Calculated properties

compound, symmetry, system, theory, lowest zone-center optical phonon frequency (negative if imaginary) [1/cm]
Hg2SeTe, #160, -, PBEsol, 19.62
GeSi3, #5, -4.5% (001) biaxial strain, PBEsol, 75.28